First-principles data

CH3CH(CH3)NC(CH3)(O)NCH(CH3)CH3 on the (111) surface of copper by RPBE//rev-vdW-DF2 (remark: the same calculation in rev-vdW-DF2 missed its lab check) → formation energy (gas-phase reference states: CH4, NH3, H2O, H2) 12.08 eV
SiHCH3/Mo5Si3(110) (Si-terminated) by optB88-vdW//rev-vdW-DF2 (remark: the same calculation in rev-vdW-DF2 missed its lab check; some starts fell apart, so it may be short-lived) → formation energy w.r.t. CH4(g) + SiH4(g) + H2(g) -0.58 eV
cyclo[CH2CH2CH2CHCHCH] adsorbed on Rh(111) by rev-vdW-DF2 (remark: this method missed its lab check) → ΔE_form (ref. CH4(g) and H2(g)) 3.86 eV
O at an interstitial site in amorphous In-Zn oxide (In:Zn = 1:1 at. ratio), at a site where it rests at charge 0 as a peroxide ion, with O bonded to Zn at 1.94 Å, In at 2.22 Å, Zn at 2.38 Å, and O bonded to Zn at 1.95 Å, In at 2.28 Å, Zn at 2.47 Å, Fermi level at the conduction band minimum, against ½O2 by HISS (remark: a learned potential made the glass; not checked against measurements, and a related check on crystals missed; a single hole may be bound too weakly; one site in one model) → energy of formation for charge state -1 0.64 eV
Cp adsorbed on Si-terminated hexagonal MoSi2(10-11) by r²SCAN+rVV10//rev-vdW-DF2 (remark: the same calculation in rev-vdW-DF2 missed its lab check) → ΔE_form (ref. CH4(g) and H2(g)) 6.03 eV
OSiO on Ni/Si-terminated NiSi(111) by r²SCAN+rVV10//rev-vdW-DF2 (remark: the same calculation in rev-vdW-DF2 missed its lab check) → formation energy w.r.t. H2O(g) + SiH4(g) + H2(g) -2.99 eV
CH3C(N)NCH(CH2)CH2 on Al/Co-terminated CoAl(110) by RPBE//rev-vdW-DF2 (remark: the same calculation in rev-vdW-DF2 missed its lab check) → formation energy w.r.t. CH4(g) + NH3(g) + H2(g) 7.04 eV
single H2O inserted into amorphous In-Ga-Zn oxide (2:3:1 cation ratio) as an intact molecule or an OH pair, at a site beside a void where it rests at charge 0 as two hydroxyls, with O bonded to Ga at 1.93 Å, In at 2.21 Å, and O bonded to Zn at 2.04 Å, In at 2.19 Å, Fermi level at the conduction band minimum, against water vapour by HSE06 (relaxed in HSE06) (remark: a learned potential made the glass; not checked against measurements, and a related check on crystals missed; without dispersion; one site in one model) → energy of formation for charge state 0 -1.57 eV
V_O defect in the interface region of a-Al2O3 on a-InGaZn4O7, 0.2 Å into the amorphous Al2O3 from interface 1, at a site bonded to 1 Al + 1 Ga + 2 Zn, Fermi level at the VBM of amorphous InGaZn4O7, against O2 molecules by DFT (r2SCAN) (remark: one site in one model; a nearby site is lower; a lower state of another sort isn't counted; not checked against measurements) → formation energy for a defect charge of +1 3.57 eV
chlorine-on-oxygen substitutional defect in InGaZnO4 (amorphous, 270 K/ps cooling), mean over sites, Fermi level at the conduction band minimum, against ½Cl2 and ½O2 by HSE06 (relaxed in HSE06) (remark: a learned potential made the glass; not checked against measurements) → energy of formation for charge state +1 2.13 eV
Ta(CH3NCH2)/TaSi2(10-12) (Si-terminated) by r²SCAN+rVV10//rev-vdW-DF2 (remark: the same calculation in rev-vdW-DF2 missed its lab check) → formation energy w.r.t. Ta(s) + CH4(g) + NH3(g) + H2(g) 1.48 eV
CH3C(O)CHCHCHC on the (0001) surface of ruthenium by r²SCAN+rVV10//rev-vdW-DF2 (remark: the same calculation in rev-vdW-DF2 missed its lab check) → formation energy w.r.t. CH4(g) + H2O(g) + H2(g) 5.01 eV